* Fe2Co3Ga (P-3m1, No. 164): DFT-PBEsol lowest optical phonon at the zone centre (negative if imaginary) 102.9 cm⁻¹
* InMnVF6 (P312, No. 149): PET-OMat-S (machine-learned potential) lowest optical phonon at the zone centre (negative if imaginary) 63.71 cm⁻¹
* ordered Sn0.5Ge0.5S0.5Te0.5 (Pm, No. 6): rVV10 lowest optical phonon at the zone centre (negative if imaginary) 27.43 cm⁻¹
* Ti2CSb (P63/mmc, No. 194): PET-MAD-S 1.6 (machine-learned potential) lowest optical phonon at the zone centre (negative if imaginary) 69.27 cm⁻¹
* La2Al2Se (R-3m, No. 166): DFT-PBEsol lowest optical phonon at the zone centre (negative if imaginary) 103.5 cm⁻¹
* TaMoN2 (P-6m2, No. 187): DFT-PBEsol lowest optical phonon at the zone centre (negative if imaginary) 117.7 cm⁻¹
* Sc2SbSe (R-3m, No. 166): MACE-MPA-0 (machine-learned potential) lowest optical phonon at the zone centre (negative if imaginary) 122.7 cm⁻¹
* FeIn2S4 (I-42m, No. 121): DFT-PBEsol lowest optical phonon at the zone centre (negative if imaginary) 73.23 cm⁻¹
* LaScNiS3 (P21/m): PET-OMat-S (machine-learned potential) lowest optical phonon at the zone centre (negative if imaginary) 71.75 cm⁻¹
* In2V2O7 (C2/m, No. 12): DFT-PBEsol lowest optical phonon at the zone centre (negative if imaginary) 117.0 cm⁻¹
* Sc2SbS (R-3m, No. 166): SevenNet-l3i5 (machine-learned potential) lowest optical phonon at the zone centre (negative if imaginary) 102.9 cm⁻¹
* ordered In0.2Al0.8P0.2Sb0.8 (I-4, No. 82): DFT-PBEsol lowest optical phonon at the zone centre (negative if imaginary) 64.80 cm⁻¹
* Sr3Zn3Ga (P-1, No. 2): PET-MAD-S 1.6 (machine-learned potential) lowest optical phonon at the zone centre (negative if imaginary) 38.30 cm⁻¹
* SrPt2In2 (C2/m, No. 12): MACE-MPA-0 (machine-learned potential) lowest optical phonon at the zone centre (negative if imaginary) 58.08 cm⁻¹
* Zr2TiNbN4 (P-6m2): DFT-PBEsol lowest optical phonon at the zone centre (negative if imaginary) 116.5 cm⁻¹
* AgCuSnTe3 (P21/m, No. 11): PET-OMat-S (machine-learned potential) lowest optical phonon at the zone centre (negative if imaginary) 29.46 cm⁻¹
* IrCo (I41/amd, No. 141): DFT-PBEsol lowest optical phonon at the zone centre (negative if imaginary) 152.8 cm⁻¹
* WTiSiC3 (P3m1, No. 156): DFT-PBEsol lowest optical phonon at the zone centre (negative if imaginary) 69.59 cm⁻¹
* MoRu2Ni (Imm2, No. 44): DFT-PBEsol lowest optical phonon at the zone centre (negative if imaginary) 138.5 cm⁻¹
* ScTiCo2 (P4/mmm, No. 123): PET-OMat-S (machine-learned potential) lowest optical phonon at the zone centre (negative if imaginary) 140.6 cm⁻¹
* ordered SrMg0.5Zn0.5 (Fm-3m, No. 225): SevenNet-0 (machine-learned potential) lowest optical phonon at the zone centre (negative if imaginary) 45.63 cm⁻¹
* Mg2NiCu (Fm-3m, No. 225): EAM (force field) lowest optical phonon at the zone centre (negative if imaginary) 140.8 cm⁻¹
* ordered Hf0.2Ti0.8C (I4/mmm, No. 139): DFT-PBEsol lowest optical phonon at the zone centre (negative if imaginary) 128.5 cm⁻¹
* CaLaPd2As2 (P-3m1, No. 164): PET-OMat-S (machine-learned potential) lowest optical phonon at the zone centre (negative if imaginary) 64.64 cm⁻¹